First-principles data

- Ba2InGaO5 in Imma, #74, gallium vacancy: r2SCAN with HSE06 band edges donor level (+1/0) above Ev 0.41 eV, donor level (+1/0) below Ec 2.50 eV, triple acceptor level (-2/-3) above Ev 1.54 eV, triple acceptor level (-2/-3) below Ec 1.36 eV
- Bi2Ti2O7 in C2/m, Al on Ti's site: DFT-HSE06 transition level (+1/-1) above Ev 0.85 eV, transition level (+1/-1) below Ec 3.00 eV
- HfTiO4 in P2/c, Ti on Hf's site: r2SCAN with HSE06 band edges acceptor level (0/-1) above Ev 3.61 eV, acceptor level (0/-1) below Ec 1.22 eV
- TiSn2O4 in P42/mbc, #135, indium substitutional on tin: DD-RSH-CAM donor level (+1/0) above Ev 0.95 eV, donor level (+1/0) below Ec 1.38 eV, acceptor level (0/-1) above Ev 1.09 eV, acceptor level (0/-1) below Ec 1.24 eV
- Ba6Te3SeS2 in C2/m, #12, fluorine substitutional on sulfur: DFT-HSE06 donor level (+1/0) above Ev 2.31 eV, donor level (+1/0) below Ec 0.04 eV
- CdIn4As4S in R3m, #160, carbon substitutional on arsenic, on the 3a site, fractional coordinates 0, 0, 0.75: DD-RSH-CAM acceptor level (0/-1) above Ev 0.04 eV, acceptor level (0/-1) below Ec 0.52 eV
- Mg2CdTe3 in Cc, #9, fluorine substitutional on tellurium, on the 4a site, fractional coordinates 0.37, 0.09, 0.12: r2SCAN+rVV10 with HSE06 band edges transition level (+1/-1) above Ev 1.61 eV, transition level (+1/-1) below Ec 1.09 eV
- neodymium hydroxysulfate (Nd(SO4)(OH)) in P21/c, #14, zirconium substitutional on neodymium: DFT-HSE06 (remark: 4f levels left out) donor level (+1/0) above Ev 4.84 eV, donor level (+1/0) below Ec 2.55 eV, acceptor level (0/-1) above Ev 6.69 eV, acceptor level (0/-1) below Ec 0.70 eV
- Pb2(BO3)Br in P321, #150, fluorine substitutional on oxygen: DFT-HSE06 (remark: further charges may be stable) donor level (+1/0) above Ev 3.51 eV, donor level (+1/0) below Ec 0.78 eV, acceptor level (0/-1) above Ev 3.55 eV, acceptor level (0/-1) below Ec 0.74 eV
- La2Ti2SiO9 in C2/m, #12, titanium vacancy, 4g site at (0, 0.24, 0): r2SCAN with HSE06 band edges triple donor level (+3/+2) above Ev 0.21 eV, triple donor level (+3/+2) below Ec 4.05 eV, double donor level (+2/+1) above Ev 1.03 eV, double donor level (+2/+1) below Ec 3.22 eV, transition level (+1/-1) above Ev 1.35 eV, transition level (+1/-1) below Ec 2.90 eV
- C8H20Cl4N2Pb in P21/c, #14, sulfur substitutional on chlorine, 4e site (0.04, 0.69, 0.22): DD-RSH-CAM (remark: further charges may be stable; By its imaginary polar vibration the perfect crystal would distort at 0 K, and these numbers are for the undistorted form) donor level (+1/0) above Ev 1.85 eV, donor level (+1/0) below Ec 3.48 eV, acceptor level (0/-1) above Ev 2.02 eV, acceptor level (0/-1) below Ec 3.31 eV
- chalcopyrite silver indium selenide, tin substitutional on indium: DFT-HSE06 (remark: further charges may be stable) donor level (+1/0) above Ev 0.92 eV, donor level (+1/0) below Ec 0.01 eV
- HfSnS3 in Pnma, #62, native sulfur interstitial: DFT-HSE06 (remark: further charges may be stable) transition level (0/-2) above Ev 1.33 eV, transition level (0/-2) below Ec 0.34 eV
- Ba3Si4P6 in P21/m, #11, oxygen substitutional on phosphorus, crystallographic site 4f, (x, y, z) = (0.29, 0.0, 0.18): DFT-HSE06 donor level (+1/0) above Ev 1.08 eV, donor level (+1/0) below Ec 0.00 eV
- MgZnSe2 in I-42d, interstitial H: DFT-HSE06 transition level (+1/-1) above Ev 1.85 eV, transition level (+1/-1) below Ec 1.21 eV
- GeS2 in I-42d, As on Ge's site: DFT-HSE06 donor level (+1/0) above Ev 1.97 eV, donor level (+1/0) below Ec 1.73 eV, acceptor level (0/-1) above Ev 2.02 eV, acceptor level (0/-1) below Ec 1.68 eV